Computed values

crystal & space group & case & measured & method & result \\
\hline
Li3LaSb2 & P-3m1 & - & - & r²SCAN+rVV10 & cell volume per atom 23 Å³/atom \\
RhAgO3 & No. 167 & - & - & r2SCAN & net magnetization 0.4 Bohr magnetons per atom \\
Hg3Se2Cl2 & No. 199 & - & - & r²SCAN+rVV10 & net magnetization 0.0 Bohr magnetons per atom \\
BeMnF3 & Pm-3m & - & - & r²SCAN+U & largest atom-resolved magnetic moment 4.91 μ_B; magnetic polarization J 0.00 T; magnetic energy difference ΔE = E_other − E_FM (lowest-energy other order) -160 meV per magnetic atom \\
BeMn3V3Si2 & No. 189 & - & - & r2SCAN & heat of formation -0.4 eV per atom \\
Ca2BaP2 & No. 164 & - & - & diffusion Monte Carlo on cohesion (with LDA's fixed nodes) & DMC atomization energy per atom 3.81 eV per atom \\
L12 Ni3Mn & - & - & - & r2SCAN & heat of formation -0.2 eV per atom \\
NiCs2As2 & No. 139 & - & - & r2SCAN & calculated E_gap 0.0 eV \\
post-perovskite RhCaO3 & - & - & - & r²SCANh & heat of formation -1.9 eV per atom \\
NaO & No. 64 & - & - & PBE & calculated E_gap 2.4 eV \\
NiO & No. 194 & - & NiO (Fm-3m): formation enthalpy = -57.5 kcal/mol (298 K) & r²SCAN+U & heat of formation -1.2 eV per atom \\
Fe8B12O29 & No. 215 & - & - & r²SCAN+U & largest atom-resolved magnetic moment 3.90 μ_B; magnetic polarization J 0.00 T; magnetic energy difference ΔE = E_other − E_FM (lowest-energy other order) -21.6 meV per magnetic atom \\
Ba3Zr2O9 & C2 & - & - & the learned potential PET-MAD, at its own relaxed structure and not DFT's & volume V after geometry optimisation with a machine-learned force field 15.08 Å³/atom; E_f (MLIP energies, MLIP-relaxed geometries) -2.941 eV per atom; ΔE_MLIP vs. competing phases (all phases MLIP-relaxed) 93 meV/atom \\
BaN2H4 & No. 12 & gap: G0W0, wavelength: 589, thickness: 500 & - & r²SCAN with independent particles and G0W0's gap, where absorption reaches 1 per μm & photon energy at which the absorption coefficient reaches 1 μm⁻¹ 4.78 eV \\
N2O3 & No. 19 & - & - & HSE06 & calculated E_gap 2.6 eV \\
L10 CrPt & P4/mmm & - & CrPt (CuAuI type, P4/mmm): ordered moment = 2.24 μB (for Cr, 300 K, atomically ordered) & PBE & largest atom-resolved magnetic moment 2.56 μ_B; magnetic polarization J 0.00 T; magnitude of the spin polarization at the Fermi level 0.0 % \\
CuAgGeTe3 & No. 9 & - & - & r²SCAN+rVV10 & heat of formation -0.1 eV per atom \\
Cu2Ca2O5 & No. 63 & - & - & r2SCAN & calculated E_gap 0.0 eV \\
NiYC2 & No. 38 & - & - & r2SCAN & theoretical density 5.88 g/cm³; energy relative to the most stable decomposition products -69 meV/atom; cohesion energy 6.44 eV per atom; Fermi-level density of states 0.27 per eV per atom \\
YFe4Pt2 & P42/mnm & - & - & r2SCAN & theoretical density 10.40 g/cm³; energy relative to the most stable decomposition products 99 meV/atom; cohesion energy 5.30 eV per atom; Fermi-level density of states 0.41 per eV per atom \\
Te2Cl & No. 12 & - & - & diffusion Monte Carlo on cohesion (with LDA's fixed nodes) & DMC atomization energy per atom 2.20 eV per atom \\
Hf2Zr2Zn3 & P6/mmm & - & - & r2SCAN & net magnetization 0.0 Bohr magnetons per atom \\
PbNi2F6 & P42/mnm & - & - & r²SCAN+U & theoretical density 5.95 g/cm³; energy relative to the most stable decomposition products 56 meV/atom \\
ZnRb4Sb2 & No. 166 & - & - & PBE & calculated E_gap 0.8 eV \\
Cu3K2CsSb2 & No. 166 & - & - & r2SCAN & heat of formation -0.3 eV per atom \\
Zr2Co3CuSn2 & P-4m2 & double counting: fixed, kelvin: 600 & - & PBEsol+DMFT at 600 K with a fixed double counting & DMFT magnetic-ion character of the band-edge states (lesser of the two edge values, 0 if there is no gap or a broad band defines it) 0.0 % \\
S2O3Br2Cl2 & No. 2 & - & - & r²SCAN+D4 & cell volume per atom 24 Å³/atom \\
Sr2TaO6B & No. 63 & - & - & HSE06 & calculated lowest direct bandgap 5.51 eV \\
LiThGe & I4/mmm & - & - & r2SCAN & heat of formation -0.6 eV per atom \\
Ru2CaAs2 & No. 139 & - & - & PBE & heat of formation -0.6 eV per atom \\
CuFeBr4 & P-42c & - & - & r²SCAN+U+rVV10 & largest altermagnetic band splitting 0.17 eV; average AM spin splitting 0.036 eV; E(lowest non-altermagnetic order) − E(lowest altermagnetic order) 3.3 meV per magnetic atom \\
MnFeIr2 & P4/mmm & - & - & PBE & net magnetization 0.0 Bohr magnetons per atom \\